DFT results

Formula & Space group & System & Theory & Result \\
\hline
gamma-InSe & R3m, no. 160 & (0001) plane strained biaxially by +1%, remaining dimensions unchanged & PBE+D3(BJ) & strain energy 1.538 meV per atom; average in-plane normal stress (+ tensile, − compressive) 0.827 GPa \\
Cs$_4$P$_3$Cl$_3$ & Cm, no. 8 & - & DFT (PBEsol) & average volume per atom 38.6 Å³/atom \\